Q: What does r2SCAN meta-GGA give for Cr$_2$Na$_2$S$_6$Sb (No. 12)?
A: The mean atomic spin moment of chromium including its induced spin density is 2.5 μ_B.